{"formula": "alpha-cristobalite SiO2", "sg": "P41212", "case": "(100) surface, 10.2 Å film", "xc": "PBE+D3", "remark": "doubtful: it includes the strain energy of another functional's geometry", "specific surface energy [J m⁻²]": 2.03, "experimental value": "SiO2 (amorphous): mean surface energy = 0.27 J/m² (surface enthalpy)"}
{"formula": "CrTaO4 (chromium tantalate)", "sg": "Cmmm, No. 65", "case": "(100) surface plane, 12.9 Å thick layer", "xc": "PET-OMat-S (machine-learned potential)", "specific surface energy [J m⁻²]": 1.82}
{"formula": "zinc-blende AlP", "sg": "F-43m", "case": "(110) surface, 15.5 Å film", "xc": "PET-OMat-S (machine-learned potential)", "specific surface energy [J m⁻²]": 0.89}
{"formula": "Pt3Ge", "sg": "C2/m, No. 12", "case": "(010) surface plane, 11.7 Å thick layer", "xc": "PBEsol", "specific surface energy [J m⁻²]": 2.06}
{"formula": "Cu3AlIn2O6", "sg": "C2/m, No. 12", "case": "(010) surface plane, 14.2 Å thick layer", "xc": "r2SCAN", "remark": "doubtful: it includes the strain energy of another functional's geometry", "specific surface energy [J m⁻²]": 1.22}
{"formula": "HgTe (mercury telluride)", "sg": "F-43m, No. 216", "case": "(110) surface plane, 11.8 Å thick layer", "xc": "PBEsol", "remark": "doubtful: it includes the strain energy of another functional's geometry", "specific surface energy [J m⁻²]": 0.19}
{"formula": "PdTeSe", "sg": "P3m1, No. 156", "case": "(11-20) surface plane, 5.9 Å thick layer", "xc": "PET-OMat-S (machine-learned potential)", "specific surface energy [J m⁻²]": 0.50}
{"formula": "TiWAl", "sg": "Fmm2, No. 42", "case": "(001) surface plane, 20.9 Å thick layer", "xc": "PBEsol", "specific surface energy [J m⁻²]": 2.33}
{"formula": "ZrNbCN", "sg": "R3m, No. 160", "case": "(11-20) surface plane, 8.0 Å thick layer", "xc": "rev-vdW-DF2", "remark": "doubtful: it includes the strain energy of another functional's geometry", "specific surface energy [J m⁻²]": 3.17}
{"formula": "Nb2AsP", "sg": "Pc, No. 7", "case": "(010) surface plane, 14.5 Å thick layer", "xc": "PET-OMat-S+D3(BJ) (machine-learned potential)", "specific surface energy [J m⁻²]": 2.54}
{"formula": "wurtzite gallium nitride", "sg": "P63mc, No. 186", "case": "(10-10) surface plane, 11.0 Å thick layer", "xc": "SevenNet-l3i5 (machine-learned potential)", "specific surface energy [J m⁻²]": 1.53}
{"formula": "rutile-type iridium oxide", "case": "(001) surface plane, 7.9 Å thick layer", "xc": "MACE-MPA-0 (machine-learned potential)", "specific surface energy [J m⁻²]": 2.23}
{"formula": "hcp aluminum", "sg": "P63/mmc, No. 194", "case": "(10-10) surface plane, 7.4 Å thick layer", "xc": "WC", "remark": "doubtful: it includes the strain energy of another functional's geometry", "specific surface energy [J m⁻²]": 0.92, "experimental value": "Al (Fm-3m): mean surface energy = 0.98 J/m²"}
{"formula": "Ni3In2Sb2", "sg": "C2/m, No. 12", "case": "(001) surface plane, 14.9 Å thick layer", "xc": "LDA", "remark": "doubtful: it includes the strain energy of another functional's geometry", "specific surface energy [J m⁻²]": 0.88}
{"formula": "perovskite calcium titanate", "sg": "Pnma, No. 62", "case": "(001) surface plane, 5.3 Å thick layer", "xc": "PET-MAD-S 1.6 (machine-learned potential)", "specific surface energy [J m⁻²]": 1.11}
{"formula": "Ta2NbGe6", "sg": "C222", "case": "(001) surface, 13.5 Å film", "xc": "PET-OMAD-S (machine-learned potential)", "specific surface energy [J m⁻²]": 1.76}
{"formula": "MgZnPI", "sg": "P3m1, No. 156", "case": "(11-20) surface plane, 6.4 Å thick layer", "xc": "PBE", "remark": "doubtful: it includes the strain energy of another functional's geometry", "specific surface energy [J m⁻²]": 0.32}
{"formula": "InGa4AlN6", "sg": "Cm, No. 8", "case": "(010) surface plane, 14.7 Å thick layer", "xc": "r2SCAN", "specific surface energy [J m⁻²]": 1.84}
{"formula": "wurtzite lithium chloride", "case": "(10-10) surface plane, 13.6 Å thick layer", "xc": "r2SCAN", "remark": "doubtful: it includes the strain energy of another functional's geometry", "specific surface energy [J m⁻²]": 0.25}
{"formula": "TlSbPBr", "sg": "R3m", "case": "(11-20) surface, 7.9 Å film", "xc": "PBE", "remark": "doubtful: it includes the strain energy of another functional's geometry", "specific surface energy [J m⁻²]": 0.05}
{"formula": "Ni2AuIn2", "sg": "P3m1, No. 156", "case": "(11-20) surface plane, 8.6 Å thick layer", "xc": "PBE", "remark": "doubtful: it includes the strain energy of another functional's geometry", "specific surface energy [J m⁻²]": 1.09}
{"formula": "MgGaN", "sg": "P4/nmm, No. 129", "case": "(100) surface plane, 6.3 Å thick layer", "xc": "PBEsol", "specific surface energy [J m⁻²]": 1.41}
{"formula": "Al5P2As3", "sg": "R3m", "case": "(11-20) surface, 7.9 Å film", "xc": "LAK", "remark": "doubtful: it includes the strain energy of another functional's geometry", "specific surface energy [J m⁻²]": 0.93}
{"formula": "GaBi (gallium bismuthide)", "sg": "P4/nmm, No. 129", "case": "(001) surface plane, 9.4 Å thick layer", "xc": "MACE-MPA-0 (machine-learned potential)", "specific surface energy [J m⁻²]": 0.13}
{"formula": "L12 trinickel aluminide", "case": "(111) surface plane, 8.1 Å thick layer", "xc": "PBEsol", "specific surface energy [J m⁻²]": 2.20}
{"formula": "Fe4Ni", "sg": "C2/m, No. 12", "case": "(100) surface plane, 5.7 Å thick layer", "xc": "PBE", "remark": "doubtful: it includes the strain energy of another functional's geometry", "specific surface energy [J m⁻²]": 2.71}
{"formula": "TiRuNiAl", "sg": "P4mm, No. 99", "case": "(110) surface plane, 4.3 Å thick layer", "xc": "LDA", "remark": "doubtful: it includes the strain energy of another functional's geometry", "specific surface energy [J m⁻²]": 2.22}
{"formula": "Cu2NI", "sg": "C2, No. 5", "case": "(100) surface plane, 7.0 Å thick layer", "xc": "PBE+D4", "specific surface energy [J m⁻²]": 0.54}
{"formula": "2H-gold", "case": "(0001) surface plane, 17.1 Å thick layer", "xc": "revPBE+D3(BJ)", "remark": "doubtful", "specific surface energy [J m⁻²]": 1.68, "experimental value": "Au (Fm-3m): mean surface energy = 1.39 J/m² (at the melting point)"}
{"formula": "ZrVC2", "sg": "R-3m, No. 166", "case": "(11-20) surface plane, 6.2 Å thick layer", "xc": "PBEsol", "specific surface energy [J m⁻²]": 3.00}
{"formula": "monoclinic NaOH", "sg": "P21/m", "case": "(010) surface, 6.7 Å film", "xc": "SevenNet-l3i5 (machine-learned potential)", "remark": "doubtful", "specific surface energy [J m⁻²]": 0.37}
{"formula": "CoN (cobalt mononitride)", "sg": "F-43m, No. 216", "case": "(110) surface plane, 9.0 Å thick layer", "xc": "PW91", "remark": "doubtful: it includes the strain energy of another functional's geometry", "specific surface energy [J m⁻²]": 1.15}